According to hybrid DFT (HSE06), a N–vacancy defect pair (N$_{\mathrm{O}}$–Va$_{\mathrm{Al}}$) in θ-aluminium oxide [C2/m, no. 12] (spin-1/2 center with net charge +1 and roughly C1 symmetry, on the aluminum site surrounded by 4 O at 1.77 Å on average and the oxygen site surrounded by 3 Al at 1.83 Å on average) has a net spin on all the Al atoms of 0.03 electrons, a net spin on all the N atoms of 0.73 electrons and a net spin on all the O atoms of 0.24 electrons.

According to DD-PBE0 on HSE06 geometries, a Mg–Ti defect pair (Mg$_{\mathrm{Al}}$–Ti$_{\mathrm{Al}}$) in wurtzite aluminum nitride (-1 charge state, S = 1/2, symmetry close to Cs) has a net spin on all the Al atoms of 0.05 electrons, a net spin on all the Mg atoms of 0.00 electrons, a net spin on all the N atoms of 0.07 electrons and a net spin on all the Ti atoms of 0.87 electrons.